DFT results

Compound, Space group, Case, expt., Theory, Remark, Result
YIn2GaN4, Cm, -, -, DFT-r2SCAN, -, lattice parameter a 12.77 angstrom; lattice parameter b 3.539 angstrom; cell parameter along the c axis 6.080 angstrom; crystal density 6.097 g/cm^3; average distance from each atom to its closest neighbor 2.067 angstrom; interaxial angle β in the conventional cell 118.3 °
NbWSe2Te2, "P3m1, trigonal", "iodine substituting for tellurium (next to 3 Nb), 1 in 8", -, optB88-vdW, doubtful: it includes the strain energy of another functional's geometry, ΔE_sub -0.84 eV
RuCuAl, F-43m, "Zn substituting for Al, 1 in 8", -, DFT-PBE, -, lattice parameter a 5.679 angstrom; ⟨d⟩ from the doped site to its 4 NNs 2.452 angstrom; relative change in mean atomic volume 0.025 %
Ti4VCrC4, "C2/m, monoclinic", "neutral missing carbon atom (next to 1 Cr, 3 Ti and 2 V), 30-atom cell", -, DFT (LDA), -, electronic DOS in a window of about ±0.4 eV centered on the Fermi energy 0.639 states/eV per atom
Hf3Si3P8, "Imm2, orthorhombic", "neutral missing phosphorus atom (site 2 of 4), 28-atom cell, from the pure elements", -, DFT (LDA), -, E_f 1.39 eV
InSbSTe2, R3m, "Se substituting for Te (next to 3 Sb), 1 in 14", -, DFT (LDA), doubtful: it includes the strain energy of another functional's geometry, ΔE_sub -0.14 eV
MgHgTe2, "R3m, rhombohedral", "(11-20) surface, 6.9 Å film", -, DFT-r2SCAN, -, EA 3.88 eV
CuGaS2, "P3m1, trigonal", "(11-20) surface, 3.7 Å film", -, PET-OMat-S (machine-learned potential), -, surface formation energy 0.20 J/m^2
4H-SiC, P63mc, "(10-10) surface, 10.7 Å film, hydrogen-capped", -, PET-OMAD-S (machine-learned potential), -, surface energy referenced to the bulk and molecular H2 -0.029 J/m^2
2H-NbS2, "P63/mmc, hexagonal", -, NbS2 (phase not stated): formation enthalpy -356 kJ/mol (298.15 K), SevenNet-l3i5 (machine-learned potential), doubtful: it includes the strain energy of another functional's geometry, formation energy per atom -1.01 eV/atom
In4Ga2Se5S, "Cm, monoclinic", "nanosheet, 2 layers", -, DFT (LDA), -, harmonic average of the effective mass of holes over crystal directions 2.372 m0
K4ZnPAs, "R3m, rhombohedral", -, -, DFT-r2SCAN, -, lattice parameter a 5.684 angstrom; cell parameter along the c axis 26.48 angstrom
BaAgAs, "P63/mmc, hexagonal", "(11-20) surface, 11.4 Å film", -, DFT-r2SCAN, -, EA 3.22 eV
YNb2V4Sn6, "C222, orthorhombic", -, -, DFT-PBE, -, theoretical band gap 0.00 eV
Ge13Si, R3m, -, -, r2SCAN+D3(BJ), -, formation energy per atom 0.01 eV/atom
Na2ZnS2, "Ibam, orthorhombic", "neutral missing zinc atom, 30-atom cell", -, DFT-PBE, "doubtful: the moment doesn't fit the electron count, so bands are partly filled on this k-mesh", total magnetic moment per cell 1.609 μ_B; maximum local spin moment 0.177 μ_B